The reaction Mo(NMe2)4 → Mo(NMe2)3* + NMe2* (Mo(NMe2)4 = tetrakis(dimethylamido)molybdenum) on amorphous HfO2 with 6.7 OH/nm² (surface cell area 1.19 nm²) was studied in optB88-vdW//r2SCAN+rVV10 (remark: not checked against measurements; one patch of a glass that a learned potential made; other bonds change too), where its ΔE, separated reactants → adsorbed products, annealed surface equals -0.32 eV.
Within rev-vdW-DF2//r2SCAN+rVV10, the reaction ZnEt2 → ZnEt* + Et* (ZnEt2 = diethylzinc) at a full inhibitor layer of butanethiol (bound by BuSH → C4H9S* + ½ H2; 5.9 per nm²), less one molecule per cell, on clean Mo(110) (surface cell area 1.54 nm²) (remark: not checked against measurements) is found to have a reaction energy to the adsorbed products, relative to the separated reactants of -1.17 eV.
Within r2SCAN+rVV10, the reaction Ru(acac)3 → Ru(acac)2* + acac* (Ru(acac)3 = tris(acetylacetonato)ruthenium) on bare Ru(0001) (1.57 nm² cell) (remark: not checked against measurements) is found to have a reaction energy to the adsorbed products, relative to the separated reactants of -4.64 eV.
Within optB88-vdW//r2SCAN+rVV10, the reaction HfCl4 → HfCl4* (between the inhibitors) at a full inhibitor layer of 3-hexyne (bound by hexyne → C6H9* + ½ H2; 3.2 per nm²), less one molecule per cell, on clean c-TaN(100), distorted (surface cell area 1.54 nm²) (remark: not checked against measurements; its electronic state is in doubt; the ideal slab's distortion is peculiar to this cell) is found to have a reaction energy to the adsorbed products, relative to the separated reactants of -3.01 eV.
Within optB88-vdW//r2SCAN+rVV10, the reaction Hf(MeCp)2Me(OMe) → Hf(MeCp)2(OMe)* + Me* (opening one of the surface's Si-O bonds; Hf(MeCp)2Me(OMe) = methoxo(methyl)bis(methylcyclopentadienyl)hafnium) on amorphous SiO2 after drying, with exposed, strained Si and a free OH coverage of 1.4 per nm² (surface cell area 1.45 nm²) (remark: not checked against measurements; one patch of a glass that a learned potential made; the slab has a lower form) is found to have a ΔE, separated reactants → adsorbed products, annealed surface of -3.66 eV.
Within optB88-vdW//r2SCAN+rVV10, the reaction Hf(NMe2)4 → C8H23HfN4* + H* (by C-H scission; Hf(NMe2)4 = tetrakis(dimethylamido)hafnium) at a full inhibitor layer of aniline (bound by aniline → C6H6N* + ½ H2; 3.9 per nm²), less one molecule per cell, on clean Cu(100) (surface cell area 1.01 nm²) (remark: not checked against measurements; a product has no bond to the surface, and might desorb; the inhibitors move aside, over an unknown barrier) is found to have a reaction energy to the adsorbed products, relative to the separated reactants of -0.40 eV.
The reaction Y(MeCp)3 → C18H20Y* + H* (by C-H scission, on the surface's metal atoms; Y(MeCp)3 = tris(methylcyclopentadienyl)yttrium) at a full inhibitor layer of aniline (bound by aniline → C6H6N* + ½ H2; 4.5 per nm²) on clean TiN (100) facet (surface cell area 1.78 nm²) was studied in rev-vdW-DF2//r2SCAN+rVV10 (remark: not checked against measurements; a product has no bond to the surface, and might desorb; other bonds change too), where its reaction energy to the adsorbed products, relative to the separated reactants equals 1.30 eV.
Within ωB97M-V//r2SCAN+rVV10, the reaction Si-H* + HfCp(NMe2)3 → Si-NMe2* + HfH(C5H5)(NMe2)2 (HfCp(NMe2)3 = (cyclopentadienyl)tris(dimethylamido)hafnium) on Si-H/NH-terminated β-Si3N4(0001) (6.0 and 6.0 nm⁻², respectively) (surface cell area 1.50 nm²) (remark: not checked against measurements) is found to have a reaction energy to the adsorbed products, relative to the separated reactants of -0.93 eV, a reaction energy including product desorption, relative to the separated reactants of 0.06 eV and a ΔE_des (gaseous product) of 0.98 eV.
Within RPBE//r2SCAN+rVV10, the reaction MoO2Cl2 → MoOCl* + O* + Cl* (in which further bonds part too) on bare WC(0001), ending in W (0.88 nm² cell) (remark: not checked against measurements; other bonds change too) is found to have a ΔE, separated reactants → adsorbed products, annealed surface of -3.51 eV.
The reaction O-H* + Ru(tmm)(CO)3 → O-Ru(CO)3(tmm·H)* (Ru(tmm)(CO)3 = tricarbonyl(trimethylenemethane)ruthenium) on GaN(0001) surface terminated by OH on three quarters of the top Ga and by H2O on the remaining quarter (surface cell area 1.05 nm²) was studied in rev-vdW-DF2//r2SCAN+rVV10 (remark: not checked against measurements; includes a surface proton's move; other bonds change too; the polar slab has an unscreened field; the slab has a lower form), where its ΔE, separated reactants → adsorbed products, annealed surface equals 0.25 eV.
The reaction Mo(CO)6 → Mo(CO)5* + CO at a full inhibitor layer of octylphosphonic acid (bound by OctPO3H2 → OctPO3H2*; 4.5 per nm²), less one molecule per cell, on amorphous Al2O3 with 7.2 OH/nm² (surface cell area 1.11 nm²) was studied in HSE06-D3(BJ)//r2SCAN+rVV10 (remark: not checked against measurements; one patch of a glass that a learned potential made; the reference layer relaxed to a lower form; the slab has a lower form), where its reaction energy to the adsorbed products, relative to the separated reactants equals 1.34 eV.
The reaction Ru(C5H5)* + H2 → RuH* + CpH on AlN(0001), with NH2 on three in four of the top Al atoms and NH3 on the rest, carrying the product of N-H* + RuCp2 → N-Ru(C5H5)* + CpH (1.00 nm² cell) was studied in optB88-vdW//r2SCAN+rVV10 (remark: not checked against measurements; a structure isn't fully relaxed; the polar slab has an unscreened field; the reference surface relaxed to a lower form), where its reaction energy including product desorption, relative to the separated reactants equals 3.25 eV and its ΔE_des (gaseous product) equals 2.26 eV.
The reaction O-H* + Zr(NMe2)4 → O-Zr(NMe2)3* + HNMe2 (Zr(NMe2)4 = tetrakis(dimethylamido)zirconium) at a full inhibitor layer of butanethiol (bound by BuSH + OH* → C4H9S* + H2O; 3.0 per nm²), less one molecule per cell, on hydroxylated monoclinic ZrO2 (-111) surface with a bridging OH density of 4.5 nm⁻² (surface cell area 1.33 nm²) was studied in r2SCAN+rVV10 (remark: not checked against measurements; other bonds change too), where its reaction energy to the adsorbed products, relative to the separated reactants equals -1.49 eV and its reaction energy including product desorption, relative to the separated reactants equals -0.77 eV.
The reaction O-H* + MoO2Cl2 → O-MoO2Cl* + HCl at a full inhibitor layer of ethanol (bound by EtOH + OH* → C2H5O* + H2O; 3.4 per nm²), less one molecule per cell, on amorphous MoO3 surface bearing 4.1 OH groups per square nanometer, a model of the native oxide on Mo metal (surface cell area 1.46 nm²) was studied in optB88-vdW//r2SCAN+rVV10 (remark: not checked against measurements; a structure isn't fully relaxed; one patch of a glass that a learned potential made), where its reaction energy including product desorption, relative to the separated reactants equals -0.20 eV.
Within rev-vdW-DF2//r2SCAN+rVV10, the reaction O-H* + MoF6 → O-MoF5* + HF on rutile SnO2(110) bearing 4.7 on-top (terminal) OH and 4.7 bridging OH per square nanometre (surface cell area 1.29 nm²) (remark: not checked against measurements; other bonds change too; sensitive to the slab's thickness) is found to have a reaction energy to the adsorbed products, relative to the separated reactants of -0.79 eV, a reaction energy including product desorption, relative to the separated reactants of -0.19 eV and a ΔE_des (gaseous product) of 0.60 eV.
Within ωB97M-V//r2SCAN+rVV10, the reaction MoOF3* + H2 → MoHOF2* + HF on amorphous Ta2O5 at 4.7 OH per nm² with surface O-MoOF3* formed via O-H* + MoOF4 → O-MoOF3* + HF (surface cell area 1.27 nm²) (remark: not checked against measurements; one patch of a glass that a learned potential made; the precursor's own reaction is doubtful; the slab has a lower form) is found to have a reaction energy to the adsorbed products, relative to the separated reactants of 1.13 eV, a reaction energy including product desorption, relative to the separated reactants of 1.32 eV and a ΔE_des (gaseous product) of 0.19 eV.
The reaction Si-H* + Hf(NEtMe)4 → Si-NEtMe* + HfH(NEtMe)3 (Hf(NEtMe)4 = tetrakis(ethylmethylamido)hafnium) on hydrogen-terminated 4H-SiC(0001) surface with one H bonded to each topmost Si (surface cell area 1.56 nm²) was studied in ωB97M-V//r2SCAN+rVV10 (remark: not checked against measurements; on the hexagonally stacked one of this polytype's two terraces), where its reaction energy including product desorption, relative to the separated reactants equals 0.69 eV.
Within optB88-vdW//r2SCAN+rVV10, the reaction Si-H* + MoCl5 → Si-MoCl4* + HCl on Si(110) at 1 ML H coverage (one H on every top-layer Si) (surface cell area 1.25 nm²) (remark: not checked against measurements) is found to have a reaction energy to the adsorbed products, relative to the separated reactants of 0.43 eV, a reaction energy including product desorption, relative to the separated reactants of 0.66 eV, a net reaction energy with reactants and products at infinite separation and the surface annealed of 0.34 eV and a ΔE_des (gaseous product) of 0.23 eV.
Within optB88-vdW//r2SCAN+rVV10, the reaction Ge-H* + MoF6 → Ge-F* + MoHF5 on Si0.5Ge0.5(100)-(2×1) slab with one H adsorbed on each atom of the surface dimers (surface cell area 1.22 nm²) (remark: not checked against measurements; one random arrangement of the alloy) is found to have a reaction energy to the adsorbed products, relative to the separated reactants of 0.11 eV, a reaction energy including product desorption, relative to the separated reactants of 0.91 eV and a ΔE_des (gaseous product) of 0.80 eV.
Within r2SCAN+rVV10, the reaction C5H14NSi* → CH2* + C4H12NSi* at a full inhibitor layer of (dimethylamino)trimethylsilane (bound by SiMe3(NMe2) → SiC5H14N* + ½ H2; 2.0 per nm²) on bare W(110) (1.48 nm² cell) (remark: this method missed its lab check on layers' densities and losses; the products may lie far above their lowest places) is found to have a reaction energy to the adsorbed products of -0.30 eV.